r²SCAN run on AlGa2In3N6 (space group No. 25) finished: lowest zone-centre optic mode frequency (negative when imaginary) = 78.33 1/cm, direction-averaged lattice contribution to the thermal conductivity at 300 K = 63.72 W/mK, mean phonon thermal conductivity κph at 300 K, excluding phonon-isotope scattering = 65.98 W/mK
RPA@r²SCAN run on NaIrS2 (space group R3m) finished: ΔEf = -0.87 eV/atom
ωB97X run on TaTlK2Se4 (space group No. 121), (001)-plane biaxial strain: -1.2% finished: calculated Eg^dir = 7.372 eV
BEEF-vdW run on hcp Pt (space group P63/mmc) (remark: without LO-TO splitting) finished: highest phonon wavenumber at q = 0 (without LO–TO splitting) = 163 1/cm
rSCAN run on GaIr2Sc (space group No. 225), (110)-plane biaxial strain: +2% finished: calculated electronic band gap = 0.00 eV
r²SCAN run on Hf4SrBa3O12 (space group No. 38), (001)-plane biaxial strain: +1.2% (remark: without LO-TO splitting) finished: highest phonon wavenumber at q = 0 (without LO–TO splitting) = 811 1/cm
r²SCAN+D3(BJ) run on Sn2HfO6 (space group No. 162), ε_[0001] = +2.4%, uniaxial finished: lowest zone-centre optic mode frequency (negative when imaginary) = 106.2 1/cm, ⟨ε∞⟩ = 4.193, directionally averaged long-wavelength refractive index = 2.048, ne − no = -0.044
r²SCAN run on CdBeSSe (space group No. 26) finished: me* = 0.22 mₑ
r²SCANh run on Sb2Se2Te (space group No. 166) finished: calculated electronic band gap = 0.66 eV
r²SCAN run on GaTa2C MAX phase (space group No. 194) finished: e-ph resistivity at 300 K (I ∥ ab) = 14.81 micro-ohm cm, phonon-limited electrical resistivity ρc at 300 K = 53.23 micro-ohm cm, λep = 0.450, electron mean free path (EMFP) at 300 K = 7.221 nm
r²SCAN run on Al4GaN2P3 (space group No. 119) finished: V/N = 15.8 Å³ per atom
r²SCAN+rVV10 run on Au2NiSc3 (space group No. 123) finished: V/N = 17.9 Å³ per atom